Computed values

Within r2SCAN+rVV10 on rescaled r2SCAN geometries, the bound S–vacancy pair, with the vacancy on the Si site, in tetragonal tungsten silicide WSi₂ (I4/mmm) (S adjacent to 5 W and 9 Si) (remark: not checked against measurements) is found to have a vacancy trapping energy of interstitial sulfur neglecting zero-point energy (positive when trapping is favorable) of 7.20 eV and a zero-point-corrected vacancy binding energy E_bind of interstitial S (ZPE from r2SCAN, positive when binding is favorable) of 7.24 eV.